First-principles data

* amorphous SiO2 with 4.1 OH per nm², band of the O-H stretch of hydrogen-bonded OH bonded to Si (the 3rd highest in wavenumber of 3 such; one mode per cell) at the reacting site after the step O-H* + SiMe3(NC4H8) → O-SiMe2(NC4H8)* + CH4, 1.5 nm² cell: r²SCAN+rVV10 (remark: such values missed their lab check in r2SCAN+rVV10; one small patch, and a learned potential made the glass; the product may have lower forms) harmonic wavenumber 2306 cm-1, harmonic frequency ω of the deuterated analog (D for H) 1715 cm-1